DFT results

Task: estimate the r²SCAN+rVV10 result for AuAs2Te2 (R-3m).
Answer: ρ_calc 8.51 g/cc, signed distance to the hull of all other phases (positive above) 71 meV/atom, energy of cohesion 2.94 eV per atom and electronic density of states at the Fermi level N(E_F) 0.50 per eV per atom

Q: What does r²SCAN, from the optical spectrum give for MgTa3O8 (Immm)?
A: The Drude plasma energy ħω_p is 2.16 eV.